DFT results

Compound; Space group; System; Method; Remark; Substitution energy E_sub [eV]
HfTi₅N₆ (hafnium titanium nitride); P4/mmm, No. 123; S-for-N substitution (site 3 of 4), site fraction 1/24; SevenNet-l3i5 (machine-learned potential); -; 1.82
hP12-WB₂; P6₃/mmc, No. 194; Ni-for-W substitution, site fraction 1/16; r2SCAN; doubtful; 1.15
Ti₄MoC₅ (titanium molybdenum carbide); R3̄m, No. 166; W-for-Ti substitution (site 1 of 2), site fraction 1/16; HSE06; doubtful: it includes the strain energy of another functional's geometry; 1.61
stibnite Sb₂S₃; -; Ge-for-Sb substitution (3-fold site), site fraction 1/16; SevenNet-0 (machine-learned potential); doubtful: it includes the strain energy of another functional's geometry; 0.26